Simulation summary

Q: What does r²SCAN give for Hf3Zr3Si2O16 (space group F222)?
A: The electron effective mass is 2.31 electron masses.

Task: estimate the r2SCAN+D3(BJ) result for a nanosheet of Mo1 Se1 Te1 (space group R3m) (2-layer slab).
Answer: electron effective mass 0.58 electron masses

Q: What does DFT-LDA give for NaLiTaNbO6 (space group R3)?
A: The electron effective mass is 1.14 electron masses.

Q: What does DFT-LDA give for HfSnCl8 (space group P2) (remark: doubtful)?
A: The electron effective mass is 3.59 electron masses.

Task: estimate the PBE+D3(BJ) result for a nanosheet of Hf2 S2 Se4 Zr1 (space group Cm) (layer count 1) (remark: doubtful).
Answer: electron effective mass 0.37 electron masses

Q: What does GGA-PBEsol give for K3 Nb1 O9 Sb1 Ta1 (space group Amm2)?
A: The electron effective mass is 0.46 electron masses.

Q: What does PBE+D3(BJ) give for Ga1 In3 Se4 (space group Pm)?
A: The electron effective mass is 0.07 electron masses.

Q: What does GGA-PBEsol give for Ge1 Hf2 N8 Si3 (space group Cm)?
A: The electron effective mass is 0.38 electron masses.

Task: estimate the rSCAN result for Ge2 S2 Se1 Sn2 Te1 (space group Pm).
Answer: electron effective mass 0.54 electron masses

Q: What does GLLB-SC give for Mo1 S3 Se3 W2 (space group Cm) (remark: doubtful)?
A: The electron effective mass is 0.57 electron masses.

Q: What does DFT-LDA give for a nanosheet of 2H-WSSe (2-layer slab)?
A: The electron effective mass is 0.28 electron masses.

Q: What does r²SCAN give for MgSO4 (space group Cmcm)?
A: The electron effective mass is 0.51 electron masses.